Simulation summary

At the HSE06 level, orthorhombic AsCaMgPSr (space group #36) (at 1 GPa) shows a longest distance from Sr to its first shell of neighbours of 3.706 Å and a change in volume of -2.141 %.

According to r2SCAN, BaSrPdAg (space group Amm2) (-1% biaxial strain in the (001) plane) has a longest distance from Sr to its first shell of neighbours of 3.583 Å and a strain normal to the (001) plane of 1.020 %.

At the HSE06 level, BaSr2NiO4 (space group C2/c) (at 2.5 GPa) shows a longest distance from Sr to its first shell of neighbours of 2.720 Å and a change in volume of -2.843 %.

At the r2SCAN level, orthorhombic Al2O4Sr (space group #62) (at 5 GPa) shows a longest distance from Sr to its first shell of neighbours of 2.573 Å and a change in volume of -2.522 %.

At the HSE06 level, monoclinic Ag4Ba3Se6Sr (space group #8) (-0.5% biaxial strain in the (100) plane) shows a longest distance from Sr to its first shell of neighbours of 3.208 Å and a strain normal to the (100) plane of 0.429 %.

According to HSE06, BaSr2CaSe4 (space group P2/m) (-1% uniaxial strain along [100]) has a longest distance from Sr to its first shell of neighbours of 3.197 Å and a mean transverse strain of 0.268 %.